Calculated properties

We ran PET-OMat-S (machine-learned potential) on a neutral Sb vacancy in BaCd2Sb2 in P-3m1 (30-atom cell, from the pure elements) and found that its formation energy is 1.6 eV.
When the neutral $\mathrm{v_{Ge}}$ defect (site 2 of 2) in 4H-germanium (32-atom cell, from the pure elements) is calculated with GFN1-xTB (tight binding), the formation energy is 0.8 eV.
We ran SCAN on a neutral K vacancy in ThCr2Si2-type KNi2Se2 in I4/mmm (25-atom cell, from the pure elements) (remark: doubtful: it includes the strain energy of another functional's geometry) and found that its formation energy is 1.9 eV.
When the neutral $\mathrm{In_{Ga}}$ defect (site 5 of 5) in ordered In$_{0.375}$Ga$_{0.625}$N in P3m1 (48-atom cell, from the pure elements) is calculated with DFT-LDA (remark: doubtful: it includes the strain energy of another functional's geometry), the formation energy is 0.9 eV.
We ran r²SCAN on the neutral $\mathrm{S_{Mo}}$ defect in MoReS$_{2}$Te$_{2}$ in Imm2 (24-atom cell, from the pure elements) and found that its formation energy is 3.4 eV.
When the neutral $\mathrm{v_{C}}$ defect in calcite (calcium carbonate) (40-atom cell, from the pure elements) is calculated with MACE-MPA-0 (machine-learned potential), the formation energy is 7.0 eV.
We ran GGA-PBEsol on the neutral $\mathrm{Al_{In}}$ defect (site 3 of 4) in ordered In$_{0.8}$Al$_{0.2}$As$_{0.2}$P$_{0.8}$ in Cm (30-atom cell, from the pure elements) and found that its formation energy is -0.6 eV.
We ran PET-MAD-S 1.6 (machine-learned potential) on the neutral $\mathrm{Ca_{Y}}$ defect (3-fold site) in Ca$_{2}$Y$_{2}$CAs$_{2}$ in P$\bar{6}$m2 (28-atom cell, from the pure elements) and found that its formation energy is 1.3 eV.